| compound | space group | case | functional | remark | result |
|---|---|---|---|---|---|
| Ga4TeSe3 | P3m1 | at 3 GPa | PBEsol+D3(BJ) | - | directionally averaged hole effective mass (harmonic mean) 0.133 mₑ |
| Rb3CsCl3I | Pm-3m | - | DFT-PBE | - | directionally averaged hole effective mass (harmonic mean) 1.473 mₑ |
| rhombohedral ordered Mg<sub>0.5</sub>Zn<sub>0.5</sub>O | No. 166 | uniaxial [0001] strain of +2.4%, laterally clamped | DFT-PBEsol | - | directionally averaged hole effective mass (harmonic mean) 1.053 mₑ |
| rhombohedral MgZnSn<sub>2</sub>O<sub>6</sub> | No. 146 | at a pressure of 6 GPa | DFT-PBEsol | - | directionally averaged hole effective mass (harmonic mean) 1.937 mₑ |
| Al6P5As | P3m1 | - | DFT (LDA) | - | directionally averaged hole effective mass (harmonic mean) 0.375 mₑ |
| trigonal CdHgBeTe<sub>3</sub> | No. 156 | under uniaxial strain of -1.5% in the [1-100] direction | DFT-PBE | - | directionally averaged hole effective mass (harmonic mean) 0.127 mₑ; total energy per atom referenced to zero strain 0.944 meV atom⁻¹; uniaxial stress σ (positive in tension) -0.617 GPa |
| Pb<sub>3</sub>ICl<sub>5</sub> | - | two-dimensional structure | DFT-PBEsol | - | directionally averaged hole effective mass (harmonic mean) 2.066 mₑ |
| monoclinic Y<sub>4</sub>AsO<sub>4</sub>Cl | No. 12 | - | DFT-PBE | doubtful | directionally averaged hole effective mass (harmonic mean) 0.301 mₑ |
| monoclinic Cd<sub>3</sub>STe<sub>2</sub> | No. 8 | +2.4% biaxial strain parallel to (001), zero out-of-plane strain | DFT-PBE | doubtful: the gap is so narrow that the bands may be inverted | directionally averaged hole effective mass (harmonic mean) 0.123 mₑ |
| cubic K<sub>2</sub>TlBiCl<sub>6</sub> | No. 225 | - | DFT-PBEsol | - | directionally averaged hole effective mass (harmonic mean) 0.170 mₑ |
| AlIn3N4 | P-43m | - | DFT (LDA) | doubtful | directionally averaged hole effective mass (harmonic mean) 0.941 mₑ |
| orthorhombic Sr<sub>2</sub>HfZrO<sub>6</sub> | No. 25 | - | DFT-PBEsol | doubtful | directionally averaged hole effective mass (harmonic mean) 1.370 mₑ |
| hexagonal SnZnS<sub>2</sub> | No. 187 | - | r2SCAN+rVV10 | doubtful | directionally averaged hole effective mass (harmonic mean) 0.502 mₑ |
| B4 magnesium oxide | - | lattice parameters set to ZnO values | TPSS | - | directionally averaged hole effective mass (harmonic mean) 1.087 mₑ |
| Sc2SeTe2 | R3m | - | DFT (LDA) | - | directionally averaged hole effective mass (harmonic mean) 0.240 mₑ; G<sub>VRH</sub> 23.39 GPa; Young's modulus E in the Hill approximation 58.45 GPa; C11 92.12 GPa; C12 24.63 GPa |
| InGaAl6N8 | No. 12 | - | DFT-PBE | doubtful | directionally averaged hole effective mass (harmonic mean) 0.522 mₑ |